Simulation summary

With r2SCAN with HSE06's shift, we obtain for amorphous Si57Ge43 oxide (remark: a learned potential made the glass) a theoretical Tauc gap of 5.87 eV and a refractive index at 633 nm of 1.528.
With r2SCAN with HSE06's shift, we obtain for amorphous As27In8Se65 (remark: a learned potential made the glass; this method failed a lab check: Tauc gap, between like materials) a theoretical Tauc gap of 1.53 eV.
With r2SCAN with HSE06's shift, we obtain for amorphous 15HfO2-9TiO2-76TeO2 (mol%) (remark: a learned potential made the glass) a theoretical Tauc gap of 3.46 eV and a refractive index at 633 nm of 2.203.
Calculations on amorphous Ti81Nb19 oxide with r2SCAN with HSE06's shift (remark: a learned potential made the glass) yield a theoretical Tauc gap of 4.03 eV and a refractive index at 633 nm of 2.406.
Calculations on amorphous 36.1In2O3-36.7SnO2-27.2WO3 (mol%) with r2SCAN with HSE06's shift (remark: a learned potential made the glass) yield a theoretical Tauc gap of 3.20 eV and a refractive index at 633 nm of 2.080.
Calculations on amorphous 65.3Al2O3-34.7BaO (mol%) with r2SCAN with HSE06's shift (remark: a learned potential made the glass) yield a theoretical Tauc gap of 5.43 eV and a refractive index at 633 nm of 1.682.
With r2SCAN with HSE06's shift, we obtain for amorphous Ti62Ba19Si12Bi7 oxide (remark: a learned potential made the glass) a theoretical Tauc gap of 4.25 eV and a refractive index at 633 nm of 2.116.
Calculations on amorphous Ti53La47 oxide with r2SCAN with HSE06's shift (remark: a learned potential made the glass) yield a theoretical Tauc gap of 4.40 eV and a refractive index at 633 nm of 2.174.
With r2SCAN with HSE06's shift, we obtain for amorphous As36S32Se32 (remark: a learned potential made the glass; this method failed a lab check: Tauc gap, between like materials) a theoretical Tauc gap of 1.82 eV.
Calculations on amorphous Si52Al37Mg11 oxide with r2SCAN with HSE06's shift (remark: a learned potential made the glass) yield a theoretical Tauc gap of 6.17 eV and a refractive index at 633 nm of 1.556.
With r2SCAN with HSE06's shift, we obtain for amorphous Ge45As22Se33 (remark: a learned potential made the glass; this method failed a lab check: Tauc gap, between like materials) a theoretical Tauc gap of 0.624 eV.
With r2SCAN with HSE06's shift, we obtain for amorphous Zr0.57Si0.43ON0.667 (remark: a learned potential made the glass) a theoretical Tauc gap of 3.60 eV and a refractive index at 633 nm of 2.208.